Calculated properties

At the r2SCAN level, Zr<sub>2</sub>Ru<sub>12</sub>P<sub>7</sub> (#174) shows an enthalpy of formation of -0.80 eV per atom.
At the r2SCAN level, HfTa<sub>2</sub> (#194) shows an enthalpy of formation of 0.06 eV per atom.
According to r2SCAN+rVV10, C7H6O2 (P21/c) has an enthalpy of formation of -0.26 eV per atom.
According to r2SCAN+rVV10, MnTa2S6 (P-1) has an enthalpy of formation of -1.05 eV per atom.
At the r2SCAN level, Zr<sub>3</sub>Se (#82) shows an enthalpy of formation of -0.78 eV per atom.
At the r2SCAN+rVV10 level, SrPb<sub>3</sub>S<sub>4</sub> (#65) shows an enthalpy of formation of -1.12 eV per atom.
According to r2SCAN, Rb<sub>3</sub>LiPb<sub>2</sub>F<sub>9</sub> (#164) has an enthalpy of formation of -2.68 eV per atom.
According to r2SCAN, Rh<sub>2</sub>SnTe (#14) has an enthalpy of formation of -0.44 eV per atom.
At the r2SCAN+rVV10 level, Sm2USe5 (Pnma) shows an enthalpy of formation of -1.97 eV per atom.
According to r2SCAN, TaCoNi<sub>4</sub> (#191) has an enthalpy of formation of -0.10 eV per atom.
At the r2SCAN level, Ag<sub>9</sub>Ge<sub>2</sub>O<sub>8</sub>I (#12) shows an enthalpy of formation of -0.67 eV per atom.
At the r2SCAN+rVV10 level, IrTe<sub>3</sub> (#14) shows an enthalpy of formation of -0.28 eV per atom.
At the r2SCAN level, Ag<sub>6</sub>S<sub>2</sub>F (#12) shows an enthalpy of formation of -0.30 eV per atom.
According to r2SCAN, Ca<sub>2</sub>Ir<sub>2</sub>ZnAl<sub>3</sub> (#8) has an enthalpy of formation of -0.67 eV per atom.
According to r2SCAN+rVV10, C<sub>18</sub>H<sub>12</sub>ClCu<sub>2</sub>N<sub>4</sub>O<sub>2</sub> (#40) has an enthalpy of formation of -0.12 eV per atom.
According to r2SCAN+rVV10, C16H14Cl2Mo2N6O5 (P-1) has an enthalpy of formation of -0.37 eV per atom.